Calculated properties

[r2SCAN+U] Fe2Mg3O5 (#2): electron effective mass along an axis tilted 14 degrees from [01−1] = 0.38 m0, electron effective mass along an axis tilted 28 degrees from [1−1−1] = 0.40 m0, electron effective mass along an axis tilted 13 degrees from [110] = 0.44 m0
[r2SCAN+rVV10] Cl5CsLiPu (#15): electron mass parallel to the c-axis = 6.3 m0
[r2SCAN+U] La2MnO12Ra2W2 (#166): in-plane electron effective mass m*_ab = 2.0 m0, electron mass parallel to the c-axis = 5.9 m0
[r2SCAN+rVV10] Na2TcI6 (R-3): in-plane electron effective mass m*_ab = 3.3 m0, electron mass parallel to the c-axis = 2.4 m0
[DFT-r2SCAN] Fr3H7Os (#42): electron effective mass along the b axis = 0.19 m0, electron mass parallel to the c-axis = 0.77 m0, m_e*[100] = 0.78 m0
[r2SCAN+U] Bi2FePdO6 (P21/c): electron effective mass along the b axis = 0.86 m0, m_e*[100] = 1.1 m0, conduction-band effective mass normal to the (001) plane = 5.3 m0
[r2SCAN+U] Ba2MoO6Zr (#139): in-plane electron effective mass m*_ab = 0.43 m0
[DFT-r2SCAN] KInF4 (potassium tetrafluoroindate) (#62): electron mass parallel to the c-axis = 0.58 m0, electron effective mass along the b axis = 0.60 m0, m_e*[100] = 0.77 m0
[r2SCAN+U] Ag2MnO8SrV2 (#15): electron effective mass at 15° from the c axis = 0.96 m0, conduction-band effective mass 15° off the bc-plane normal = 1.3 m0, electron effective mass along the b axis = 1.4 m0
[r2SCAN+rVV10] SrSn2Br6·5H2O (C2/c): m_e*[100] = 1.1 m0, electron effective mass along the b axis = 1.3 m0, conduction-band effective mass normal to the (001) plane = 30 m0
[r2SCAN+rVV10] AlBa2Se5Y (#2): electron effective mass at 2° from the b axis = 0.34 m0, conduction-band effective mass 10° off the bc-plane normal = 0.62 m0, m_e* (9° from c*) = 1.2 m0
[r2SCAN+rVV10] Br4I2NpRb2 (#12): electron effective mass along the b axis = 7.9 m0, m_e* (24° from c*) = 41 m0
[DFT-r2SCAN] CoCu2GeSe4 (#31): electron mass parallel to the c-axis = 1.8 m0, m_e*[100] = 2.7 m0, electron effective mass along the b axis = 3.7 m0
[r2SCAN+rVV10] La2Br5 (P21/m): electron effective mass along the b axis = 1.3 m0, electron effective mass along an axis tilted 4 degrees from [10−1] = 6.2 m0, electron effective mass along an axis tilted 26 degrees from [101] = 34 m0
[r2SCAN+U+rVV10] Cl8NW2 (#2): electron effective mass at 6° from the c axis = 2.1 m0, conduction-band effective mass 15° off the bc-plane normal = 24 m0
[DFT-r2SCAN] 2H-LiNbS2: in-plane electron effective mass m*_ab = 0.72 m0, electron mass parallel to the c-axis = 0.50 m0
[r2SCAN+rVV10] C16H34N6O4S2 (#2): electron effective mass at 16° from the b axis = 1.3 m0, electron mass 5° off the a-axis = 2.8 m0, m_e* (7° from c*) = 4.7 m0
[r2SCAN+U+rVV10] Br8MnZn2 (#12): conduction-band effective mass 7° off the bc-plane normal = 2.8 m0, electron effective mass along the b axis = 3.6 m0, electron effective mass at 7° from the c axis = 5.8 m0
[DFT-r2SCAN] F5LiSn2 (#9): electron effective mass along the b axis = 0.56 m0, conduction-band effective mass 10° off the bc-plane normal = 0.69 m0, electron effective mass at 10° from the c axis = 1.2 m0
[r2SCAN+rVV10] Br8CuGa2Tl (#147): in-plane electron effective mass m*_ab = 0.41 m0, electron mass parallel to the c-axis = 0.43 m0
[r2SCAN+rVV10] NdS4SmTl2 (#10): m_e*[100] = 0.62 m0, electron effective mass along the b axis = 0.72 m0, conduction-band effective mass normal to the (001) plane = 6.4 m0
[r2SCAN+rVV10] Al2Sb6Sr5 (#62): electron effective mass along the b axis = 0.96 m0, electron mass parallel to the c-axis = 1.2 m0, m_e*[100] = 3.3 m0
[r2SCAN+rVV10] GeK2S4Zn (#82): in-plane electron effective mass m*_ab = 0.46 m0, electron mass parallel to the c-axis = 0.54 m0
[DFT-r2SCAN] Au2CrFeS4 (#164): in-plane electron effective mass m*_ab = 1.0 m0, electron mass parallel to the c-axis = 14 m0
[DFT-r2SCAN] B2BaO5Zn (#5): electron effective mass along an axis tilted 17 degrees from [101] = 0.44 m0, electron effective mass along the b axis = 0.56 m0, electron effective mass along an axis tilted 6 degrees from [10−1] = 0.61 m0
[DFT-r2SCAN] Na2Cu(CO3)(PO4) (P21/m): electron effective mass along the b axis = 4.1 m0, m_e*[100] = 9.4 m0
[DFT-r2SCAN] F6KNaRu (#163): in-plane electron effective mass m*_ab = 34 m0
[r2SCAN+rVV10] SnS (tin monosulfide) (#83): in-plane electron effective mass m*_ab = 0.68 m0, electron mass parallel to the c-axis = 2.3 m0; vs measured: SnS (Pnma): electron mass = 0.45 m_e (density-of-states, approximate)
[DFT-r2SCAN] Ba2SrY2Cu2PtO10 (C2/m): electron effective mass along the b axis = 9.0 m0, m_e*[100] = 19 m0
[r2SCAN+U] Ac2ScVO6 (P21/c): electron effective mass along the b axis = 1.0 m0, m_e*[100] = 1.2 m0
[r2SCAN+rVV10] TiS2 (titanium disulfide) (#166): in-plane electron effective mass m*_ab = 0.52 m0, electron mass parallel to the c-axis = 1.9 m0; vs measured: TiS2 (C6 (CdI2 type), P-3m1): electron mass = 1.5 m_e (9e+20 carriers per cm³, 298 K, n-type, slightly Ti-rich); TiS2 (C6, P-3m1): electron mass = 1.5 m_e (single crystal, 9e+20 carriers per cm³, 298 K, n-type, Ti-rich)
[r2SCAN+U+rVV10] CsCrI3 (cesium chromium triiodide) (#60): electron effective mass along the b axis = 2.4 m0, m_e*[100] = 5.2 m0